Calculated properties

Formula & Case & Functional & Remark & Result \\
\hline
platinum substitution for nickel at the NiSi(212)/Si(001) interface & 1.69×10¹⁴ per cm² & HSE06 & an idealized interface; the same calculation in r2SCAN failed its lab check & electron Schottky barrier height 0.76 eV; p-type SBH 0.39 eV \\
CrSi2-type niobium digermanide (10$\bar{1}$0)/orthorhombic perovskite barium titanate (010) interface & - & r2SCAN+rVV10 with HSE06 band edges & this method failed a lab check: a barrier's change between two metals on one substrate & n-type Schottky barrier height 0.16 eV; p-type Schottky barrier height 3.35 eV \\
Im-3m Ta(110) on Imma NiFe2O4(100) [spinel (110)] & - & r2SCAN+rVV10 with HSE06 band edges & this method failed a lab check: a barrier's change between two metals on one substrate & n-type Schottky barrier height 0.92 eV; p-type Schottky barrier height 1.60 eV \\
niobium carbide/zinc oxide (000$\bar{1}$) contact & - & r2SCAN with HSE06 band edges & this method failed its lab check & n-type Schottky barrier height -0.41 eV; p-type Schottky barrier height 2.91 eV \\
zirconium dodecaboride/4H-SiC(000$\bar{1}$) contact & - & r2SCAN with HSE06 band edges & this method failed its lab check & n-type Schottky barrier height 1.70 eV; p-type Schottky barrier height 1.43 eV \\
ScIr/germanium(001) contact & - & r2SCAN with HSE06 band edges & this method failed its lab check & n-type Schottky barrier height 0.25 eV; p-type Schottky barrier height 0.40 eV \\
orthorhombic Ag₂BaSnSe₄(010) with a rhombohedral Sb(0001) overlayer & - & r2SCAN+rVV10 with HSE06 band edges & this method failed a lab check: a barrier's change between two metals on one substrate & n-type Schottky barrier height 0.11 eV; p-type Schottky barrier height 0.76 eV \\
IrSn2 on GaN(000-1) & - & r2SCAN with HSE06 band edges & this method failed its lab check & n-type Schottky barrier height 1.68 eV; p-type Schottky barrier height 1.47 eV \\